compound  symmetry  case  functional  remark  result
Sr3Pd6Bi2Sb  P-3m1  neutral Sb-on-Bi antisite, 36-atom cell  DFT-HSE06  -  electronic DOS in a window of about ±0.4 eV centered on the Fermi energy 0.270 states/eV per atom
monoclinic Sn₃Hf₂Se₁₀  C2/m  -  SG4  -  electronic DOS in a window of about ±0.4 eV centered on the Fermi energy 0.342 states/eV per atom
rhombohedral ZnCu₂O₄  R3m  -  DFT-r2SCAN  -  electronic DOS in a window of about ±0.4 eV centered on the Fermi energy 0.648 states/eV per atom
orthorhombic Ga₃Rh₄Sc  Pmmm  -  DFT-r2SCAN  -  electronic DOS in a window of about ±0.4 eV centered on the Fermi energy 0.288 states/eV per atom
tetragonal Ir₃RuSc₄  I4/mmm  -  HSE12  -  electronic DOS in a window of about ±0.4 eV centered on the Fermi energy 0.235 states/eV per atom
tetragonal PtCo₂Ti  P4/mmm  Au at the Pt position, dopant: Au, 25%  DFT-PBEsol  -  electronic DOS in a window of about ±0.4 eV centered on the Fermi energy 0.938 states/eV per atom; spin polarization near the Fermi level -40.59 %; net spin magnetisation per cell 5.638 μ_B; max. atomic spin moment m_s 0.873 μ_B
trigonal MoWNb₂Se₈  P3m1  Bi at the Nb position (site 1 of 2), 1/8 substitution  BEEF-vdW  -  electronic DOS in a window of about ±0.4 eV centered on the Fermi energy 0.342 states/eV per atom
tetragonal CuIr₂Ti  P4/mmm  neutral vacancy on the Ti sublattice, 32-atom host supercell  DFT-PBEsol  -  electronic DOS in a window of about ±0.4 eV centered on the Fermi energy 0.825 states/eV per atom
hexagonal AlCo₆Ta  P6̄m2  neutral interstitial H atom, 24-atom host supercell  DFT-r2SCAN  -  electronic DOS in a window of about ±0.4 eV centered on the Fermi energy 0.884 states/eV per atom; spin polarization near the Fermi level -66.39 %; net spin magnetisation per cell 18.7 μ_B; max. atomic spin moment m_s 1.365 μ_B
Ag3F8  P21/c  Hg substituting for Ag (site 1 of 2), 8.33% Hg  DFT-HSE06  -  electronic DOS in a window of about ±0.4 eV centered on the Fermi energy 0.171 states/eV per atom
hexagonal Zn₂Ni₃Ba  P6/mmm  neutral interstitial Ne atom, 36-atom host supercell  r²SCAN+rVV10  -  electronic DOS in a window of about ±0.4 eV centered on the Fermi energy 0.461 states/eV per atom
hexagonal AuTa₄SiC₂  P6̄m2  Cd at the Au position, 1/4 substitution  HISS  -  electronic DOS in a window of about ±0.4 eV centered on the Fermi energy 0.301 states/eV per atom
monoclinic NbTi₂Te₆  C2/m  -  DFT (LDA)  -  electronic DOS in a window of about ±0.4 eV centered on the Fermi energy 0.620 states/eV per atom
orthorhombic IrY₄Si₇  Cmcm  pair in the far arrangement  DFT-r2SCAN  doubtful  electronic DOS in a window of about ±0.4 eV centered on the Fermi energy 0.324 states/eV per atom
Sn3Ge5Si4  Pm  B substituting for Si (next to 3 Ge and 1 Si), 25% B  DFT-HSE06  -  electronic DOS in a window of about ±0.4 eV centered on the Fermi energy 0.155 states/eV per atom
monoclinic Al₂Au₈Y  C2/m  Zr at the Y position, 1/4 substitution  DFT-PBEsol  -  electronic DOS in a window of about ±0.4 eV centered on the Fermi energy 0.290 states/eV per atom